DFT results

| compound | case | theory | remark | result |
|---|---|---|---|---|
| SiO2 with an amorphous structure | one triplet O2 molecule, at one cell's bottleneck, in a ring of 9 Si and 9 O atoms, centred 2.66 Å from the nearest atom of the undisturbed glass, closest contact O to O 2.73 Å, at the transition state | r²SCAN+rVV10 | a learned potential made the glass; the search can miss sites where the gas takes an electron or reacts | maximum guest harmonic frequency in the frozen-host approximation 1630 cm^-1; rigid-host harmonic frequency ω of guest mode 2 (in descending order of frequency) 190 cm^-1; guest harm. vib. freq. (3rd highest, glass fixed) 140 cm^-1; rigid-host harmonic frequency ω of guest mode 4 (in descending order of frequency) 70 cm^-1; rigid-host harmonic frequency ω of guest mode 5 (in descending order of frequency) 60 cm^-1 |
| a-InGaZnO4 at a low density of 5.24 g/cm³ | Zn atom (bonded to 4 O and 1 H; to 5 O without the defect; 2.02 Å from the defect) at an O vacancy holding two H (charge +2; as one H on metal and a hydroxyl; the missing O was bonded to 2 In and 2 Zn; nearest metals Zn at 1.9 Å, Zn at 2.0 Å, In at 2.3 Å, In at 2.7 Å and Ga at 3.5 Å) | r2SCAN | not checked against measurements; a learned potential made the glass; without the cell's charged background, about 0.2 eV higher per unit of positive charge; with the core hole its sign may differ | initial-state zinc 1s core-electron binding energy minus its mean value in the film without defects 0.44 eV; initial-state Zn 1s core-level shift (CLS) from the same atom's binding energy in the pristine structure 0.40 eV |